Calculations on C14 HfOs2 (uniaxial [11-20] strain of +1.5%) with MACE-MPA-0 (machine-learned potential) yield an average volume per atom of 16.9 Å³ per atom.